GaZnRuNi (Pmmm, no. 47) by DFT-r2SCAN -> unscreened Drude plasma energy 5.00 eV, smallest principal Drude plasma energy ħω_p 4.08 eV, lowest plasmon energy ħω_pl 19.34 eV, total solar absorptance of an opaque surface 43 %, visible light transmittance of a 10 nm film 23 %, width of the hyperbolic region 0.00 eV
TiSc2Cs2S6 (C2/m, no. 12) by r2SCAN+rVV10 -> calculated band gap 1.28 eV
PuCe3K4S8 (R-3m, no. 166) by r2SCAN+rVV10 shifted to the HSE06 gap -> calculated absorption threshold measured from the band-gap energy 0.05 eV, energy at which direct absorption first reaches 10 per micrometre 4.40 eV, α_dir(589 nm) 0.00 per μm, ideal solar conversion efficiency of a 0.5 micron thick PV cell without phonon-assisted absorption 7.2 %
AuCsO2 (Cmcm, no. 63) by DFT-r2SCAN -> average Bader charge of Cs 0.88 e, average Bader charge of Au 1.06 e, average Bader charge of O -0.97 e
Ba3Rh4Sn4 (I-43m) by DFT-r2SCAN -> position of the reflectivity dip 410 nm, reflectance at the dip 40 %
Ta2NbPt (P42/mmc) by DFT-r2SCAN -> V_zz at the Ta nucleus 7.94 ×10²¹ V/m², Ta quadrupolar asymmetry parameter η_Q 0.86, Ta NQCC (absolute value) 609 MHz, highest ν_NQR(Ta) 120 MHz, V_zz at the Nb nucleus 9.68 ×10²¹ V/m², Nb quadrupolar asymmetry parameter η_Q 0.00
AgMgYCa (P4mm, no. 99) by DFT-r2SCAN -> shortest Y–Ag distance 3.09 Å, shortest Ca–Ag distance 3.26 Å, shortest Y–Mg distance 3.31 Å
titanium disulphide (R-3m, no. 166) by r2SCAN+rVV10 -> shortest Ti–S distance 2.42 Å
SnFe5 (Cmmm, no. 65) by DFT-r2SCAN -> density of states at the Fermi level 0.68 per eV per atom
TaSiP (P4/nmm) by DFT-r2SCAN -> nearest-neighbour Si–Si distance 2.42 Å, shortest Ta–P distance 2.62 Å
Y3Te2Se2 (C2/m) by r2SCAN+rVV10 -> average Bader charge of Y 1.82 e, average Bader charge of Te -1.26 e, average Bader charge of Se -1.47 e
NH4CdPO4·H2O (Pnma, no. 62) by r2SCAN+rVV10 -> average Bader charge of N -1.20 e, average Bader charge of H 0.55 e, average Bader charge of Cd 1.41 e, average Bader charge of P 3.85 e, average Bader charge of O -1.47 e